formula  symmetry  system  method  remark  result
SnNb$_{2}$MoS$_{8}$  P3m1, trigonal  Bi$_{Nb}$ (site 2 of 2), 1/6 substitution  r²SCAN+D3(BJ)  doubtful  net magnetic moment of the simulation cell (spin only) 2.231 μB
TaPdNiTe3  P21/m  sheet, 1 layer  DFT (LDA)  -  E$_{vac}$ − E$_{F}$ 4.70 eV